According to HSE06, Tc on Al's site in α-Al2O3 (space group R-3c) (charge +2, spin 1, about C1 symmetry, nucleus: Tc with 6 O at 1.85 to 1.99 Å, part of the defect and with the most spin) (remark: transition-metal guests' couplings missed their lab check; the orbital term is left out, and may be large) has a principal value of A(⁹⁹Tc) smallest in magnitude of -209 MHz, an intermediate-magnitude principal value of the ⁹⁹Tc hyperfine tensor of -376 MHz, a largest-magnitude principal value of the ⁹⁹Tc hyperfine tensor of -427 MHz and a core-polarization contribution to the ⁹⁹Tc isotropic hyperfine coupling of -81.4 MHz.